DFT results

Crystal	Symmetry	System	Theory	Adsorption energy of H2O by a learned potential, on a structure that it relaxed and DFT didn't [eV]	Adsorption energy of NH3 by a learned potential, on a structure that it relaxed and DFT didn't [eV]	Adsorption energy of H2O less that of NH3 by a learned potential, on a structure that it relaxed and DFT didn't [eV]
BaAg4As2	R-3m	(10-14) surface, slab: large	learned potential, on a structure that it relaxed and DFT didn't	-0.78	-0.78	-0.008
Li3CaAg2	C2/m	(100) surface, slab: large	learned potential, on a structure that it relaxed and DFT didn't	-0.73	-0.74	0.009
spinel Cu2GeO4	I41/amd	(112) surface, slab: large	learned potential, on a structure that it relaxed and DFT didn't	-1.82	-2.24	0.421